Relaxed structures from a DFT study of these cases:
- bulk polar (Pca21) Hf0.5Zr0.5O2; ordered alloy, stress-free
- bulk rock-salt NbN; stress-free
- a shorted capacitor of polar (Pca21) Hf0.5Zr0.5O2 (001) between Nb-ended NbN(111) electrodes; 8 cation planes thick, ordered alloy, rock-salt NbN strained to fit the film, abrupt single-domain model

They can include metastable forms, forms that only their symmetry keeps from distorting, and reference structures, such as a clean host or a free molecule. Many lattices were held, and may come from another functional. Learned potentials proposed many of the starting structures, and made any amorphous part.

A periodic stack of film and electrode (24 Hf, 30 N, 40 Nb, 96 O and 24 Zr atoms), relaxed in r2SCAN+rVV10 with its third lattice vector free:
214
Lattice="5.2453 0 0 0.0046 15.1053 0 -1.899 -3.2936 31.105" pbc="T T T"
O 3.514 0.952 0.713
O 0.867 1.548 0.689
O 3.467 5.956 0.663
O 0.828 6.644 0.688
O 3.477 11.072 0.677
O 0.834 11.719 0.874
O 1.446 3.997 1.02
O 4.112 8.64 1.039
O 1.452 9.102 1.044
O 4.104 3.585 1.137
O 4.059 13.637 1.102
O 1.427 14.092 1.209
Zr 2.832 -0.034 2.439
Hf 0.221 2.614 2.386
Zr 2.819 4.963 2.4
Hf 0.205 7.675 2.389
Zr 2.806 10.1 2.4
Hf 0.203 12.769 2.5
O 1.953 6.681 3.125
O 4.601 0.984 3.215
O 1.974 1.657 3.17
O 4.567 6.023 3.163
O 4.561 11.075 3.201
O 1.937 11.725 3.252
O 1.232 4.007 3.637
O 3.863 8.699 3.626
O 1.221 9.045 3.636
O 3.881 3.643 3.679
O 3.883 13.728 3.711
O 1.257 14.107 3.749
Hf -0.128 4.994 4.929
Zr 2.506 7.678 4.914
Hf -0.121 10.038 4.932
Hf -0.127 -0.026 4.992
Zr 2.506 2.647 4.955
Zr 2.501 12.725 5.008
O 3.368 0.96 5.708
O 0.748 1.645 5.72
O 3.371 5.982 5.653
O 0.744 6.676 5.666
O 3.387 11.025 5.696
O 0.743 11.708 5.735
O 4.085 3.634 6.219
O 1.438 4.021 6.201
O 4.09 8.665 6.188
O 1.45 9.047 6.186
O 4.084 13.709 6.255
O 1.437 14.092 6.267
Zr 2.828 -0.018 7.519
Hf 0.208 2.667 7.487
Zr 2.832 5.011 7.472
Hf 0.214 7.692 7.453
Zr 2.829 10.038 7.474
Hf 0.215 12.735 7.51
O 1.956 1.68 8.224
O 4.598 6.005 8.194
O 1.97 6.716 8.171
O 4.585 11.057 8.238
O 1.964 11.743 8.225
O 4.592 0.989 8.253
O 3.895 8.675 8.73
O 1.249 9.061 8.726
O 3.892 3.641 8.758
O 1.253 4.031 8.75
O 3.901 13.722 8.787
O 1.254 14.1 8.788
Hf -0.126 -0.031 10.043
Zr 2.495 2.661 10.029
Hf -0.131 4.998 9.999
Zr 2.501 7.681 10.001
Hf -0.112 10.036 9.996
Zr 2.509 12.728 10.035
O 3.359 5.964 10.699
O 0.709 6.7 10.692
O 3.391 11.036 10.74
O 3.364 0.962 10.76
O 0.742 1.648 10.787
O 0.76 11.71 10.794
O 1.446 -1.014 11.305
O 4.072 3.64 11.309
O 1.422 4.025 11.293
O 4.084 8.674 11.252
O 1.441 9.068 11.251
O 4.092 13.714 11.332
Zr 2.835 5.006 12.546
Hf 0.229 7.708 12.51
Zr 2.855 10.037 12.526
Zr 2.829 -0.017 12.582
Hf 0.2 2.669 12.566
Hf 0.252 12.749 12.568
O 2.013 6.785 13.073
O -0.659 0.975 13.326
O 1.938 1.67 13.333
O -0.665 11.087 13.334
O 1.973 11.732 13.344
O -0.674 6.048 13.35
O 1.305 -0.981 13.835
O 1.245 4.041 13.827
O 3.996 8.676 13.768
O 1.331 9.114 13.785
O 3.944 -1.413 13.879
O 3.905 3.636 13.871
Zr 2.494 7.689 14.995
Hf -0.18 -0.089 15.111
Zr 2.37 2.74 15.135
Hf -0.145 10.018 15.079
Zr 2.56 12.681 15.142
Hf -0.213 5.001 15.151
O 1.423 6.106 15.575
O 3.75 1.382 15.907
O 4.015 11.53 16.024
O 1.095 1.231 16.085
O 3.896 6.46 16.094
O 1.296 11.226 16.095
O 0.995 8.607 16.215
O 3.66 9.029 16.216
O 1.175 -1.322 16.263
O 1.012 3.749 16.417
O 3.636 3.911 16.395
O 3.828 -1.121 16.498
Hf -0.322 2.425 17.304
Hf 0.044 12.503 17.428
Zr 2.339 5.46 17.48
Zr 2.336 0.057 17.639
Hf -0.414 7.766 17.583
Zr 2.21 9.715 17.627
O 0.465 5.996 17.998
O -1.116 0.847 18.464
O 1.344 1.884 18.656
O 1.258 11.207 18.788
N 1.171 -1.194 18.931
O 4.084 3.451 18.889
O 3.843 12.492 18.903
Nb 3.046 7.876 19.982
Nb 0.363 9.452 19.991
Nb 3.11 1.919 20.096
Nb 0.473 6.344 20.089
Nb 0.392 0.427 20.164
Nb 0.549 3.382 20.179
Nb 2.963 10.999 20.242
Nb 2.912 -1.16 20.335
Nb 3.152 4.835 20.253
Nb 0.331 12.492 20.304
N 1.268 7.935 21.252
N 3.856 0.384 21.373
N 1.37 1.905 21.423
N 1.383 4.879 21.414
N 3.836 9.434 21.423
N 1.212 10.933 21.427
N 3.902 6.458 21.48
N -1.233 3.311 21.561
N -1.31 12.431 21.586
Nb 1.956 9.386 22.728
Nb 2.089 12.545 22.7
Nb -0.364 -1.094 22.785
Nb 2.069 0.326 22.762
Nb -0.366 1.659 22.778
Nb -0.297 4.98 22.813
Nb 1.994 6.471 22.756
Nb -0.347 7.954 22.771
Nb 2.133 3.434 22.889
Nb -0.391 10.852 22.872
N 3.031 7.957 23.932
N 3.088 -1.158 23.999
N 3.08 1.825 23.968
N 3.081 4.975 23.971
N 2.998 10.929 23.979
N 0.317 3.331 24.081
N 0.39 12.43 24.156
N 0.48 0.309 24.276
N 0.381 6.462 24.256
N 0.34 9.439 24.295
Nb -1.463 6.475 25.32
Nb -1.491 -2.65 25.389
Nb 1.425 -1.229 25.445
Nb -1.391 0.382 25.369
Nb 1.38 1.954 25.406
Nb -1.48 3.375 25.372
Nb 1.355 4.819 25.354
Nb -1.543 9.377 25.409
Nb 1.389 7.991 25.453
Nb 1.447 10.949 25.469
N -0.436 -1.164 26.845
N 2.185 0.423 26.837
N -0.465 1.893 26.794
N -0.526 4.894 26.779
N 2.152 6.403 26.816
O -0.515 10.891 26.809
N 2.129 3.381 26.916
N -0.515 7.95 26.855
N 2.178 -2.712 26.964
N 2.108 9.45 27
Nb -1.386 6.38 28.126
Nb -1.268 -2.673 28.238
Nb 1.371 -1.096 28.201
Nb -1.329 0.336 28.202
Nb -1.339 3.351 28.187
Nb 1.196 4.897 28.155
Nb 1.226 7.873 28.232
Nb 1.266 1.895 28.254
Nb -1.373 9.403 28.321
Nb 1.297 10.952 28.372
O -0.512 1.855 29.525
O -0.552 4.939 29.457
O 2.125 6.322 29.469
O 2.126 0.448 29.607
O -0.535 7.795 29.585
N -0.466 10.927 29.608
Zr 0.664 -0.79 31.016
Hf 3.239 1.704 31.01
Zr 0.549 9.424 30.981
Hf 3.273 11.701 31.038
Zr 0.671 4.301 31.063
Hf 3.288 6.884 31.089
